Simulation summary

r2SCAN-L gives NbV2C2 (R-3m) a formation energy of -0.58 eV atom⁻¹.
r2SCAN gives BeRu3Ti4 (Im-3m) (remark: doubtful: it includes the strain energy of another functional's geometry) a formation energy of -0.64 eV atom⁻¹.